First-principles data

Compound & Space group & System & Method & Remark & Transverse orbital magnetoresistance Δρ/ρ (averaged over three axes, with field times mean free path at 100 T nm) [%] & Transverse orbital magnetoresistance Δρ/ρ (averaged over three axes, with field times mean free path at 1000 T nm) [%] & Longitudinal orbital magnetoresistance Δρ/ρ (averaged over three axes, with field times mean free path at 100 T nm) [%] & Longitudinal orbital magnetoresistance Δρ/ρ (averaged over three axes, with field times mean free path at 1000 T nm) [%] \\
\hline
LuRhGe & No. 62 & DFT-r2SCAN optimised structure, b$_{0}$ < a$_{0}$ < c$_{0}$ & LAK + Boltzmann transport with a constant mean free path & not checked against measurements & 0.78 & 24 & 0.38 & 11 \\
FeAl$_{6}$ & No. 63 & DFT-r2SCAN optimised structure, b$_{0}$ < a$_{0}$ < c$_{0}$ & r2SCAN + Boltzmann transport with a constant mean free path & not checked against measurements & 3.0 & 80 & 1.6 & 21 \\
LaPtGe & No. 109 & r2SCAN-optimized geometry & r2SCAN+SOC + Boltzmann transport with a constant mean free path & not checked against measurements & 1.4 & 40 & 0.38 & 9.2 \\
Ca$_{3}$Pd & No. 62 & r2SCAN-optimized geometry with lattice parameters c < a < b & r2SCAN + Boltzmann transport with a constant mean free path & not checked against measurements & 5.9 & 120 & 3.2 & 46 \\
Zr$_{6}$CoAs$_{2}$ & No. 189 & r2SCAN-optimized geometry & r2SCAN+SOC + Boltzmann transport with a constant mean free path & not checked against measurements & 1.3 & 40 & 0.77 & 21 \\
LaAuAl$_{3}$ & No. 107 & r2SCAN-optimized geometry & r2SCAN + Boltzmann transport with a constant mean free path & not checked against measurements & 0.62 & 22 & 0.20 & 7.0 \\
LuPdGa2 & Cmcm & r2SCAN structure, axes a < c < b & r2SCAN+SOC + Boltzmann transport with a constant mean free path & not checked against measurements & 1.3 & 33 & 0.36 & 9.8 \\
rocksalt zirconium monoarsenide & - & r2SCAN-optimized geometry & r2SCAN+SOC + Boltzmann transport with a constant mean free path & not checked against measurements; the lattice has imaginary phonons at 295 K in one or more functionals & 0.41 & 12 & 0.14 & 2.9 \\
Zr$_{5}$Sb$_{4}$ & No. 193 & r2SCAN-optimized geometry & r2SCAN+SOC + Boltzmann transport with a constant mean free path & not checked against measurements & 3.6 & 61 & 1.7 & 23 \\
Lu$_{5}$Tl$_{3}$ & No. 193 & r2SCAN-optimized geometry & PBEsol + Boltzmann transport with a constant mean free path & not checked against measurements & 4.7 & 110 & 2.0 & 32 \\
ScRhSi2 & Pnma & r2SCAN structure, axes b < a < c & HSE06 + Boltzmann transport with a constant mean free path & not checked against measurements & 3.1 & 82 & 1.3 & 23 \\
La2B3Br & P-6m2 & r2SCAN structure & LAK + Boltzmann transport with a constant mean free path & not checked against measurements & 4.5 & 98 & 2.1 & 29 \\